According to DFT (LDA), the (100) monoclinic Ba2SbSnP surface in P21/m (7.4 Å thick film) has an ionization energy of 2.99 eV.

At the DFT-r2SCAN level, a neutral interstitial hydrogen atom (H_i) in rhombohedral Al3Cu4 in R-3 (Al-rich case, periodic cell with 28 atoms) shows a formation energy of 1.31 eV.